the aqueous cleavage of the Si-N bond of Si(NH2)F2-NHSiH3 (a cluster model of silicon nitride) by HF with HCl, 3 further explicit waters, etchant at 1 mol/L, its parts already together, associative path
functional: r²SCAN-D4/SMD//B3LYP-D4
remark: this method missed its lab check; in ωB97M-V/SMD it lies below a neighboring minimum, so is no barrier from that side
Gibbs energy of the third transition state relative to the separated reactants (Si-O forms, 25 °C): -47.6 kJ/mol

crystalline BAs (F-43m) containing 3.12 S_As impurities per hundred As sites (1.1×10²¹ cm⁻³), periodic neutral impurities, r2SCAN lattice of the undoped host, spin-orbit coupling neglected
functional: LAK on r²SCAN geometries
remark: not checked against measurements
Fermi level above the conduction band edge (undoped host with as many electrons in jellium): 0.292 eV

gas-phase abstraction Cu(P(CH3)3)Cp + OH → Cu(P(CH2)(CH3)2)Cp + H2O
functional: ωB97M-V//ωB97X-D3(BJ)
remark: this method missed its lab check on activation energies
activation enthalpy at 298 K (from separated reactants, doublet path): -46.0 kJ/mol

4H-SiC in P6$_{3}$mc, Al-H pair ($\mathrm{Al_{Si}}$–$\mathrm{H_{i}}$), Si(k) site, total magnetization 1 μ_B (q = -1) and 0 μ_B (q = -2)
functional: r²SCAN
remark: one charge is never the lowest (negative U); the pair isn't bound at some charges; such barriers missed their lab check, and real ones can be far lower
classical capture barrier from the configuration-coordinate curves (electron capture at charge -1): 0.15 eV
Marcus capture barrier (electron capture at charge -1): 0.20 eV
Marcus capture barrier (hole capture at charge -2): 0.13 eV

NH$_{2}$- and NH-covered beta-phase Si$_{3}$N$_{4}$(0001) (6.0 and 6.0 per nm², respectively), C atom (in a molecule with no bond to the surface; bonded to 3 H and C) of intact adsorbed EtCOOH, surface concentration Γ = 0.67 nm⁻²
functional: r²SCAN ΔSCF on r²SCAN+rVV10 geometries
remark: its lab check passed, but had no case like this
core-level C 1s binding energy (from the vacuum level of the adsorbate-free surface, calibrated to one measured line): 289.21 eV

substitutional F at the O site in a-InGaZnO with In:Ga:Zn = 5:1:6, avg. over sites
functional: HSE
remark: a learned potential made the glass; not checked against measurements; a lower hop is often missed; one hop doesn't show how mobile it is
lowest single-hop barrier (charge +1, F moves to another place): 1.73 eV

the reaction SiH3Cl* → SiH2Cl* + H* on Si-terminated NiSi2(111) precovered with 15.6 Ni per nm², 1.15 nm² cell
functional: harmonic transition-state theory on optB88-vdW//rev-vdW-DF2
remark: the same calculation in rev-vdW-DF2 missed its lab check on clean surfaces' barriers
log10 of the forward rate constant in s⁻¹ (200 °C): 11.6
log10 of the forward rate constant in s⁻¹ (300 °C): 11.9
log10 of the forward rate constant in s⁻¹ (400 °C): 12.1
log10 of the backward rate constant in s⁻¹ (300 °C, per site at unit coverages): 12.7
log10 of the reaction probability per collision from the gas (300 °C): 0.0

monoclinic HfO$_{2}$, Si-Cu pair ($\mathrm{Si_{Hf}}$–$\mathrm{Cu_{i}}$), charge +2, spin 1/2, about C1 symmetry, nucleus: Hf with 7 O at 2.08 to 2.21 Å and 1 Cu at 2.74 Å, 2.74 Å from the atom with the most spin
functional: HSE
remark: hardly checked against measurements for such a metal; the isotropic part lacks core polarization
principal ¹⁷⁷Hf hyperfine value (smallest in size): -3.29 MHz
principal ¹⁷⁷Hf hyperfine value (middle in size): -3.56 MHz
principal ¹⁷⁷Hf hyperfine value (largest in size): -3.91 MHz

adsorbate-free W(110), band of the C-H stretch of CH3 bonded to N (the lower in wavenumber of 2 such; 2 modes per cell) at the reacting site after the step SiMe3(NMe2) → SiMe3* + NMe2*, lateral cell size 1.1 nm²
functional: r²SCAN+rVV10
remark: not checked against measurements; the product may have lower forms
infrared intensity (per cell, field normal to the surface): 5.6 km/mol

amorphous In-Ga oxide (In:Ga = 1:2), O atom (bonded to 3 Ga; 3.15 Å from the defect) at an O vacancy holding two H (charge +2; as one H on metal and a hydroxyl; the missing O was bonded to 3 Ga; nearest metals Ga at 2.0 Å, Ga at 2.1 Å, Ga at 2.3 Å, Ga at 2.8 Å and Ga at 3.1 Å)
functional: LAK on r²SCAN geometries
remark: such values missed their lab check; a learned potential made the glass
quadrupole coupling C_Q of ¹⁷O: 4.97 MHz

MgO, Ti-vacancy pair ($\mathrm{Ti_{Mg}}$–$\mathrm{V_{Mg}}$), charge +2, spin 1, about C2v symmetry, nucleus: O with 6 Mg at 2.08 to 2.14 Å, 2.94 Å from the atom with the most spin, mean of 2 alike
functional: PBEsol on HSE06 geometries
remark: HSE06, which gave the structure, may spread the hole too far
isotropic ¹⁷O hyperfine coupling a: -0.72 MHz
axial ¹⁷O hyperfine coupling b (A∥ = a + 2b): -3.62 MHz
quadrupole coupling eQVzz/h of ¹⁷O: -0.85 MHz
net spin on the atom (in its Voronoi cell): 0.047 electrons

interstitial B atom at the MoSi$_{2}$(110) (tetragonal) / Ru(0001) coincidence heterointerface, 1.24 nm² of interface per solute atom, supercell with 7:19 surface cells, rotation angle 4.2°, in-plane strains in Ru of 1.6% and 1.3%
functional: GGA-PBEsol
remark: the same calculation in r2SCAN missed its lab check; an idealized interface, with no sites tried inside the Ru; the conductor would break within itself first
Rice-Wang change in the work of separation per solute atom (negative if embrittling) (solute on the MoSi2 fracture surface): 0.35 eV

cleavage of the Si–N bond of the silicon nitride cluster model Si(OH)$_{3}$-NH$_{2}$ by HF in aqueous solution, 1 additional explicit water molecule(s), etchant 1 mol/L, associative pathway
functional: PBE0-D3(BJ)/SMD//B3LYP-D4
remark: this method missed its lab check; the change with temperature is unreliable; another of the molecules may react from a side branch more easily; ωB97M-V's Si-N barriers are far below those from measured etch rates
log10 of the Eyring rate per bond in s⁻¹ (80 °C, 1 mol/L of etchant): 7.4

adsorbate-free Ru(0001), band of the symmetric stretch of H bonded to Ru and Si (mixed with the antisymmetric stretch of H bonded to Ru and Si; 2 modes per cell) at the reacting site before the step SiH3* → SiH2* + H* (earlier: SiH4 dissociates at its bond to H), lateral cell size 1.0 nm²
functional: r²SCAN+rVV10
remark: other bonds also changed, which the equation doesn't show
share of the named motion in the band: 68 %

ZrSSe/SnSe$_{2}$ van der Waals bilayer sliding from AbC AbC to AbC BcA stacking, upper ZrSSe layer with S facing SnSe$_{2}$, Se facing vacuum and Zr in between, stacking sequence read from the bottom up, capital letters denote anions, lattice-matched by strain
functional: rev-vdW-DF2
remark: not checked against measurements; sensitive to the choice of valence shells
interlayer binding energy (in AbC AbC stacking): 18.10 meV/Å²
sliding barrier (out of AbC AbC stacking): 23.83 meV per unit cell
sliding barrier per area (out of AbC AbC stacking): 1.934 meV/Å²
sliding barrier (out of AbC BcA stacking): 4.48 meV per unit cell
peak interlayer shear stress (out of AbC AbC stacking): 354 MPa

O3≡Si• + CH$_{3}$ near the polar-face SiO$_{2}$/4H-SiC interface, 4.6 Å into a-SiO$_{2}$ from interface 1, SiO$_{2}$/4H-SiC(0001) (Si face)
functional: r²SCAN
remark: one site in one model; this method missed its lab check
C-H bond length (charge state 0): 1.085 Å
harmonic C-H stretch wavenumber (charge state 0): 3148 cm-1
anharmonic C-H stretch wavenumber (charge state 0): 3035 cm-1
harmonic C-D stretch wavenumber (charge state 0): 2311 cm-1
anharmonic C-D stretch wavenumber (charge state 0): 2250 cm-1

Hf substituting for Ti at the 180° domain wall on (100) in tetragonal BaTiO$_{3}$, a and b constrained to SrTiO$_{3}$ substrate values, total defect charge q = 0, defect at x, y, z = (0.5, 0.5, 0.5) in the non-polar parent phase cell, one per 65 Å² of wall area
functional: r²SCAN+rVV10
remark: not checked against measurements
binding energy to the wall (positive if they attract): 0.024 eV

α-cristobalite SiO2(101) with 4.9 single silanols per nm², band of the symmetric N-C stretch of CH3 bonded to N (one mode per cell) at the reacting site before the step O-Hf(C5H5)(NMe2)(OH)* + H2O → O-Hf(C5H5)(OH)2* + HNMe2 (earlier: HfCp(NMe2)3 binds at O-H and loses NMe2 as HNMe2, then H2O replaces the grafted group's NMe2 with OH, releasing HNMe2), 1.6 nm² cell
functional: r²SCAN+rVV10
remark: not checked against measurements
infrared intensity (per cell, field normal to the surface): 74 km/mol

elementary step Si$_{2}$Cl$_{6}$* → 2 SiCl$_{3}$* on a Mo$_{3}$Si(110) slab with Si termination and 3.0 PF$_{3}$/nm² precoverage, simulation cell of 1.35 nm² in the surface plane
functional: harmonic transition-state theory on optB88-vdW//rev-vdW-DF2
remark: the same calculation in rev-vdW-DF2 missed its lab check on clean surfaces' barriers; the layer rearranges into a higher form than its reference, and a lower one may exist; any barrier to entering the layer is left out; only an estimate, as no saddle converged; may be too fast, as any rise to the separated fragments isn't counted
log10 of the reaction probability per collision from the gas (300 °C, if the layer doesn't block it): -3.4

amorphous In-Ga-Zn oxide (In:Ga:Zn = 4:1:1), O atom (bonded to 3 In; 3.92 Å from the defect) at an O vacancy holding one H (charge +1; as H on metal; the missing O was bonded to 4 In; nearest metals In at 2.1 Å, In at 2.3 Å, In at 2.5 Å, In at 2.6 Å and Ga at 3.3 Å)
functional: r²SCAN
remark: not checked against measurements; a learned potential made the glass; without the cell's charged background, about 0.2 eV higher per unit of positive charge; with the core hole its sign may differ
initial-state O 1s binding-energy shift (relative to its element's mean in the defect-free film): -0.15 eV
initial-state O 1s binding-energy shift (relative to the same atom without the defect): 0.14 eV

HfZrO$_{4}$ in Pc, oxygen divacancy ($\mathrm{V_{O}}$–$\mathrm{V_{O}}$), O sites coordinated by 2 Hf + 2 Zr (mean bond 2.19 Å) and by 2 Hf + 2 Zr (mean bond 2.19 Å), magnetic moment 1 μB for q = +1 and 0 μB for q = 0, q = +1 in its metastable geometry
functional: HSE
remark: such values missed their lab check
relaxation energy (charge +1, from the geometry of charge 0): 0.76 eV
Huang Rhys factor (charge +1, from the geometry of charge 0): 24
effective phonon energy (charge +1, along the +1/0 configuration coordinate): 23 meV
relaxation energy (charge 0, from the geometry of charge +1): 0.80 eV
Huang Rhys factor (charge 0, from the geometry of charge +1): 24
effective phonon energy (charge 0, along the +1/0 configuration coordinate): 25 meV

wurtzite GaN in P63mc, Sn on Ga's site next to a vacancy of N, charge +1, spin 1/2, about C1 symmetry, nucleus: N with 3 Ga at 1.95 Å and 1 Sn at 2.10 Å, 5.05 Å from the atom with the most spin
functional: r²SCAN on HSE06 geometries
remark: in a test radical the isotropic part was over 25% off the all-electron value
isotropic ¹⁴N hyperfine coupling a: 24.6 MHz
axial ¹⁴N hyperfine coupling b (A∥ = a + 2b): 2.23 MHz

reaction Ni(EtCp)2* → Ni(EtCp)* + (EtCp)* on Ni/Si-terminated NiSi(111) precovered with 2.6 H per nm², simulation cell of 1.54 nm² in the surface plane
functional: rev-vdW-DF2
remark: this method missed its lab check on clean surfaces' barriers; DFT didn't follow the whole path; the clean surface's value is doubtful
energy of the transition state less that on the clean surface, both relative to the gas: 1.00 eV

amorphous In-Ga-Zn oxide (In:Ga:Zn = 1:3:2), O atom (bonded to 1 In and 2 Ga; 3.31 Å from the defect) at interstitial H (charge -1; as a hydroxyl; nearest metals Zn at 2.7 Å, Ga at 2.7 Å, Ga at 2.9 Å, In at 2.9 Å and Ga at 3.2 Å)
functional: r²SCAN
remark: not checked against measurements; a learned potential made the glass; metals trap two of the electrons, and in HSE06 such forms are almost never as stable as charge +1; without the cell's charged background, about 0.2 eV higher per unit of positive charge; with the core hole its sign may differ
initial-state O 1s binding-energy shift (relative to its element's mean in the defect-free film): -0.31 eV
initial-state O 1s binding-energy shift (relative to the same atom without the defect): -0.39 eV

amorphous In-Ga oxide (In:Ga = 1:5), O atom (bonded to 1 In and 2 Ga; to 1 In and 3 Ga without the defect; 2.88 Å from the defect) at interstitial H (charge +1; as a hydroxyl; nearest metals Ga at 2.5 Å, In at 2.6 Å, Ga at 2.6 Å, Ga at 2.7 Å and In at 2.8 Å)
functional: r²SCAN
remark: not checked against measurements; a learned potential made the glass; without the cell's charged background, about 0.2 eV higher per unit of positive charge; with the core hole its sign may differ
initial-state O 1s binding-energy shift (relative to its element's mean in the defect-free film): 0.52 eV
initial-state O 1s binding-energy shift (relative to the same atom without the defect): 0.29 eV

amorphous Si$_{4}$O$_{5}$N$_{2}$ with one added Sn atom, charge q = +1, E$_{F}$ − E$_{VBM}$ = E$_{g}$/2, mean of the per-cell minimum-energy sites
functional: r²SCAN
remark: not checked against measurements; a learned potential made the glass; charge or spin leaves the guest in some cells
solution energy (against bulk Sn): 1.52 eV
solution energy (against a free Sn atom): -1.61 eV

protolytic elimination of CH$_{4}$ from Si(CH$_{3}$)$_{3}$(OH) + H$_{2}$O to form Si(CH$_{3}$)$_{2}$(OH)$_{2}$ in the gas phase
functional: PBE0-D3(BJ)//ωB97X-D3(BJ)
remark: the same calculation in ωB97M-V missed its lab check on activation energies
activation enthalpy at 298 K (from separated reactants, singlet path): 167.8 kJ/mol

gaseous Fe(chd)(CO)2, name: dicarbonyl(1,3-cyclohexadiene)iron
functional: B2GP-PLYP-D3(BJ)//ωB97X-D3(BJ)
remark: not checked against measurements; the double hybrid and the other functionals disagree; a ground state's spin is unsure; spin-contaminated; this method's vertical and adiabatic electronic energies are in an impossible order, so at least one is poor
adiabatic electron affinity: 0.86 eV

amorphous In-Ga-Zn oxide (In:Ga:Zn = 2:3:1), O atom (bonded to 4 Ga; 2.67 Å from the defect) at an O vacancy holding one H (charge +1; as H on metal; the missing O was bonded to 1 In, 2 Ga and 1 Zn; nearest metals Ga at 2.0 Å, Zn at 2.1 Å, In at 2.3 Å, Ga at 2.4 Å and Ga at 3.4 Å)
functional: HSE06 on r²SCAN geometries
remark: such values missed their lab check; a learned potential made the glass; includes a lasting rearrangement of the glass
quadrupole coupling C_Q of ¹⁷O: 4.84 MHz

layer-ordered tetragonal (P42/nmc) HfO$_{2}$ with La on 12.5% of cation sites and compensating vacancies on 3.12% of O sites, the dopants filling adjacent cation planes in turn perpendicular to the a axis of the polar phase, σ = 0, Hf$_{28}$La$_{4}$O$_{62}$ supercell
functional: r²SCAN+rVV10
remark: this method missed its lab check; the tetragonal cell is distorted, and is tetragonal only on average; linear only in small fields
mean static permittivity (at fixed strain): 35.9
lowest principal static permittivity (at fixed strain): 26.3
middle principal static permittivity (at fixed strain): 32.5
highest principal static permittivity (at fixed strain): 48.9

bare β-Mo$_{2}$N-type tetragonal W$_{2}$N(001), ordered monolayer of the thiol C4H10S (R-SH → RS* + ½ H2, R = butyl), 5.46 molecules per square nanometre, with 1 in the computational cell
functional: optB88-vdW on rev-vdW-DF2 geometries
remark: not checked against measurements; noisy by about 0.05 eV
work function of the uncoated surface: 4.23 eV

SOCl2 adsorbed on Ir(111), with a quarter layer of O in fcc hollows (2×2), coverage 0.98 per nm², intact
functional: vdW-DF2
remark: at best metastable, as a reacted form is lower in r2SCAN+rVV10
shortest bond from adsorbate S to surface Ir: 2.33 Å